Computed values

compound & symmetry & system & functional & remark & result \\
\hline
Mo4 Zr1 & I4/m, No. 87 & - & PBEsol & - & density of states within about 0.2 eV of the Fermi level 0.552 states/eV per atom \\
Mo2 S8 Sn1 Zr1 & P2/m, No. 10 & at 4 gigapascals & GFN1-xTB (tight binding) & - & volume 17.2 Å³ per atom \\
Bi1 Th1 & R$\bar{3}$m, No. 166 & uniaxially strained by +1% along [0001] & OFR2 & - & density of states within about 0.2 eV of the Fermi level 1.048 states/eV per atom; mean Fermi velocity 5.511 10⁵ m/s \\
Ta6PdGa & Pm-3 & - & PBEsol & - & density of states within about 0.2 eV of the Fermi level 1.432 states/eV per atom \\
Tl2AgSb & Amm2 & - & MS-PBEl & doubtful & mean Fermi velocity 7.973 10⁵ m/s \\
Al3 Ge2 Nb1 O14 Sr3 & P321, No. 150 & - & MACE-MPA-0 (machine-learned potential) & - & energy of formation -2.86 eV per atom \\
Cu3 S1 Se3 V1 & R3m, No. 160 & - & r2SCAN & - & mean electron mass 1.66 electron masses \\
YLuAl2O6 & P-3m1 & -1% uniaxial strain along [1-100] & r2SCAN & - & computed band gap 4.28 eV \\